Calculated properties

ωB97M-V//ωB97X-D3(BJ) gives the gas-phase dissociation NiCl2(NCMe)⁻ (in loosely held pieces) → NiCl(NCMe)⁻ + Cl (NCMe: acetonitrile) (remark: not checked against measurements; spin-contaminated) a D(0 K) of 4.87 eV.
ωB97M-V//ωB97X-D3(BJ) predicts that loss of NH2⁺ from gaseous SiH2(NH2)⁺ to leave neutral SiH2 (remark: not checked against measurements) has a D(0 K) of 7.88 eV.
ωB97M-V//ωB97X-D3(BJ) gives the gas-phase dissociation Hmmp⁺ → CH3OCH2C(CH3)2⁺ + OH (parent molecule: 1-methoxy-2-methyl-2-propanol) (remark: not checked against measurements) a D(0 K) of 1.92 eV.
ωB97M-V//ωB97X-D3(BJ) predicts that the gas-phase dissociation GeClBr⁻ → GeBr + Cl⁻ (remark: not checked against measurements) has a D(0 K) of 1.96 eV.